{"compound": "cubic Y2O3", "space_group": "Ia-3", "system": "F on O's site next to a vacancy of O, charge +1, atom: Y with 4 O at 2.22 to 2.30 Å and 1 F at 2.35 Å, 2.3 Å from the defect", "method": "r2SCAN ΔSCF", "remark": "such values missed their lab check, which had only other elements", "Y 3d core-level shift relative to the same site in the perfect crystal [eV]": 0.07, "Y 3d XPS chemical shift vs. the mean of all yttrium sites in the defect-free crystal [eV]": 0.05, "initial-state term of ΔE_B(Y 3d) (defective minus perfect crystal, same site) [eV]": 0.57, "core-hole screening component of the yttrium 3d XPS chemical shift vs. the same crystallographic site in the defect-free crystal [eV]": -0.50}
{"compound": "all-amorphous Y₂O₃-on-SiO₂ stack", "system": "Y atom (bonded to 7 O at 2.29 to 2.55 Å; 3.2 Å into the amorphous Y2O3 from the interface) in a stack", "method": "PBEsol ΔSCF on HSE06 geometries", "remark": "atoms' shifts narrowly missed their lab check; one small model of the interface", "E_B − ⟨E_B⟩ for Y 3d (average taken inside the amorphous Y₂O₃) [eV]": 0.69, "Y 3d binding energy shift without final-state screening, measured from the average line inside the amorphous Y₂O₃ [eV]": 0.71, "final-state contribution to the Y 3d core-level shift relative to the mean line inside the amorphous Y₂O₃ [eV]": -0.02}